Computed values

Task: estimate the PET-MAD-S 1.6 (machine-learned potential) result for a neutral missing zinc atom (site 1 of 3) in Sr5Zn6 (Cmmm) (33-atom cell, Sr-rich).
Answer: defect formation energy 0.35 eV

Task: estimate the BLYP+D3(BJ) result for a neutral oxygen interstitial in SnGeSiO6 (P312) (27-atom cell, from the pure elements) (remark: doubtful: it includes the strain energy of another functional's geometry).
Answer: defect formation energy 4.39 eV

Q: What does PBEsol give for a neutral phosphorus-on-iodine antisite in Ba2PI (R-3m) (28-atom cell, from the pure elements)?
A: The defect formation energy is 4.12 eV.

Q: What does optB88-vdW give for a neutral sulfur-on-selenium antisite (site 5 of 5) in TaSn2SSe5 (P3m1) (36-atom cell, from the pure elements)?
A: The defect formation energy is -0.53 eV.

Q: What does PET-OMat-S+D3(BJ) (machine-learned potential) give for a neutral bismuth-on-selenium antisite (site 5 of 6) in β-KP2BiSe6 (40-atom cell, from the pure elements)?
A: The defect formation energy is 1.39 eV.

Q: What does r2SCAN give for a neutral boron-on-phosphorus antisite in BaIr2BP (I4mm) (25-atom cell, from the pure elements)?
A: The defect formation energy is 1.01 eV.

Task: estimate the r2SCAN result for a neutral missing gallium atom in GaAl5N6 (Amm2) (48-atom cell, from the pure elements).
Answer: defect formation energy 6.10 eV

Q: What does r2SCAN+D3(BJ) give for a neutral missing nitrogen atom (site 4 of 5) in InGa4N5 (Cm) (30-atom cell, from the pure elements)?
A: The defect formation energy is 2.88 eV.

Q: What does r2SCAN+rVV10 give for a neutral missing molybdenum atom (site 1 of 2) in WMo2VTe8 (P3m1) (36-atom cell, from the pure elements)?
A: The defect formation energy is 3.88 eV.

Q: What does AM05 give for a neutral In vacancy (site 1 of 3) in In3Ga5P7As (Pmm2) (32-atom cell, from the pure elements) (remark: doubtful: it includes the strain energy of another functional's geometry)?
A: The defect formation energy is 3.88 eV.

Task: estimate the PBEsol result for a neutral missing oxygen atom (next to 1 Mn, 1 Rh and 1 Te) in MnRh2TeO8 (P2/m) (24-atom cell, from the pure elements) (remark: doubtful).
Answer: defect formation energy 2.64 eV

Q: What does LAK give for a neutral interstitial hydrogen atom in Ra2MnF6 (P-3m1) (27-atom cell, from the pure elements) (remark: doubtful: it includes the strain energy of another functional's geometry)?
A: The defect formation energy is 2.72 eV.

Task: estimate the PBEsol result for a neutral missing lanthanum atom in LaRuCoB2 (I-4m2) (25-atom cell, from the pure elements).
Answer: defect formation energy 4.24 eV

Task: estimate the r2SCAN+rVV10 result for a neutral interstitial oxygen atom in Co3NiAl4 (P4/mmm) (32-atom cell, from the pure elements).
Answer: defect formation energy -0.04 eV

Q: What does HSE06 give for a neutral molybdenum-on-tantalum antisite (site 2 of 2) in a sheet of Ta2Mo3S10 (30-atom cell, from the pure elements) (remark: doubtful: it includes the strain energy of another functional's geometry)?
A: The defect formation energy is 0.73 eV.

Task: estimate the PBEsol result for a neutral missing nickel atom (site 2 of 4) in TiNi9Zn2 (P4/mmm) (48-atom cell, from the pure elements).
Answer: defect formation energy 1.48 eV